Computed values

2H-MoS₂ [P6₃/mmc, #194], zinc on the molybdenum site | DD-RSH-CAM | double acceptor level (−1/−2) below E_c 0.36 eV
O at an interstitial site in amorphous In-Zn oxide (In:Zn = 5:1 at. ratio), at a site where it rests at charge 0 as a peroxide ion, with O bonded to In at 2.26 Å, In at 2.33 Å, and O bonded to Zn at 2.06 Å, In at 2.29 Å, In at 2.36 Å | HSE06 (relaxed in HSE06) (remark: a learned potential made the glass; not checked against measurements, and a related check on crystals missed; one site in one model; includes a lasting rearrangement of the glass; a lower form of another sort isn't counted) | double acceptor level (−1/−2) below E_c 0.99 eV | double acceptor level (−1/−2) above E_v 0.85 eV
tetragonal PbTiO₃ [P4mm, #99], zinc interstitial defect | HSE06 (remark: a lower state may be missing; the host's gap is unsure; this method missed its lab check) | double donor level (+2/+1) below E_c 0.41 eV
interstitial O in amorphous In-Ga oxide (In:Ga = 1:2), at a site where it rests at charge 0 as a peroxide ion, with O bonded to Ga at 1.95 Å, In at 2.18 Å, and O bonded to In at 2.14 Å, In at 2.15 Å | HSE06 (relaxed in HSE06) (remark: a learned potential made the glass; not checked against measurements, and a related check on crystals missed; one site in one model; includes a lasting rearrangement of the glass) | double acceptor level (−1/−2) below E_c 1.81 eV | transition level (0/−2) above E_v 2.02 eV | double acceptor level (−1/−2) above E_v 1.28 eV